* monoclinic InGa₃P₂Sb₂ (Pm, No. 6): MACE-MPA-0 (machine-learned potential) bulk modulus 54 GPa
* Al: DFT (PBE) bulk modulus 80 GPa; vs measured: bulk modulus = 72 GPa (approximate value)
* orthorhombic PbBr₂: DFT (PBEsol) lowest ω_opt(Γ) (< 0 if imaginary) 16.24 cm⁻¹, ε_∞ (isotropic average) 6.301, mean long-wavelength refractive index 2.510; vs measured: refractive index = 2.53 (white light)
* monoclinic magnesium zirconium tin oxide Mg₄ZrSnO₈ (P2/m, No. 10): rev-vdW-DF2 (remark: doubtful) hole effective mass (harmonic mean over directions) 1.425 m_0
* trigonal Nb₂S₃Se (P3m1, No. 156), at 1.5 GPa: r2SCAN+D3(BJ) unit-cell parameter a 3.346 Å, lattice parameter c 12.10 Å, density ρ 5.112 g/cm³, average nearest-neighbor distance 2.483 Å, Nb-site bond length averaged over the 6 nearest neighbours 2.495 Å
* rhombohedral In₂Ga₂P₃As (R3m, No. 160): DFT (r2SCAN) volume 23.6 A^3/atom
* orthorhombic Ba₃B₂N₄ (P2₁2₁2₁, No. 19): DFT (PBEsol) (remark: doubtful) electron effective mass m* 2.16 m_0
* SnHfSiO6 (P2), -1% biaxial strain in the (001) plane: DFT (PBE) elastic strain energy 1.231 meV/atom, average in-plane stress (tensile positive) -0.843 GPa
* trigonal lead silicide Pb₃Si (P3m1, No. 156): DFT (PBE) volume 36.9 A^3/atom
* monoclinic GaTaAs₂Br₂ (Pm, No. 6): rev-vdW-DF2 (remark: doubtful) electron effective mass m* 0.87 m_0
* orthorhombic lutetium nickel boride Lu₄Ni₁₃B₄ (Cmmm, No. 65): DFT (PBE) highest spin moment of any atom 0.000 μB
* cubic GeSb (Fm3̄m, No. 225): DFT (r2SCAN) (remark: doubtful: it includes the strain energy of another functional's geometry) heat of formation 0.21 eV per atom
* hexagonal magnesium iron gallium oxide Mg₄FeGaO₇ (P6₃/mmc, No. 194): PBE+U unit-cell parameter a 3.275 Å, lattice parameter c 32.60 Å
* rhombohedral Co-Hg-Sn compound Co₆HgSn (R3̄m, No. 166): SevenNet-l3i5 (machine-learned potential) volume 13.1 A^3/atom
* rhombohedral strontium scandium titanium oxide SrSc₂TiO₆ (R3, No. 146): DFT (LDA) theoretical minimum direct band gap 3.457 eV
* trigonal zirconium vanadium oxide ZrVO₄ (P3̄m1, No. 164): PBE+D3(BJ) heat of formation -2.57 eV per atom